BeGa2SiP4 in I-42m by DFT-HSE06 => calculated bandgap 2.05 eV
CsCuO2 in C2/c by r²SCAN+U => calculated bandgap 1.45 eV
Ba3GeSe in R3c by r²SCAN+rVV10 => calculated bandgap 0.35 eV
Li2CdS2 in P-4m2 by HSEsol => calculated bandgap 3.18 eV
NbTeBr3 in P2/c by DD-r²SCANH with spin-orbit coupling => calculated bandgap 1.90 eV
Ba2MnS3 in C2221 by DFT-HSE06 => calculated bandgap 3.01 eV
NiSe6Br2 in P-1 by r²SCAN+rVV10 => calculated bandgap 0.77 eV
NbBr4F in I4/m, start: HSE06 by GW (G0W0 from HSE06) => calculated bandgap 3.24 eV
NiMn2Cl6 in P2/m by r²SCAN+U => calculated bandgap 2.35 eV
Cs2SiF6 in Fm-3m by DFT-HSE06 => calculated bandgap 9.55 eV
RbGe3AsS5 in P1 by DFT-HSE06 => calculated bandgap 2.08 eV
SrAgSF in P4/nmm by DFT-HSE06 => calculated bandgap 2.28 eV
CaCoPt2Si2 in Cmmm by DFT-r2SCAN => calculated bandgap 0.00 eV
Pb2LuSbO6 in Fm-3m by DD-r²SCANH with spin-orbit coupling => calculated bandgap 3.84 eV
PdTl4Pb3 in I4/m by DFT-r2SCAN => calculated bandgap 0.00 eV
ZnVSiO4 in Cmcm by r²SCAN+U => calculated bandgap 1.07 eV
Cs2In2ClF5 in I4mm by r²SCAN+rVV10 => calculated bandgap 3.31 eV
BaCd2Sb2 in P-3m1 by DFT-PBE => calculated bandgap 0.00 eV
clinopyroxene MgFeSi2O6 in C2/c by r²SCAN+U => calculated bandgap 3.51 eV
RbLa3Au2O6 in R-3m by DFT-HSE06 => calculated bandgap 3.95 eV
Rb2PtI2Br4 in I4/mmm by DFT-HSE06 => calculated bandgap 1.39 eV
Np2O2Te in I4/mmm by DFT-PBE => calculated bandgap 0.00 eV
SrAl2S4 in Fdd2 by DFT-HSE06 => calculated bandgap 4.35 eV
Ba2Be2Al2O7 in R-3m by DFT-PBE => calculated bandgap 3.92 eV